Hf2FeCoIr2Ga2 in P-4m2 by r²SCAN → states at Fermi level with spin-orbit coupling 0.32 per eV per atom
SrIrAs2 in Cmcm by r²SCAN → states at Fermi level with spin-orbit coupling 0.39 per eV per atom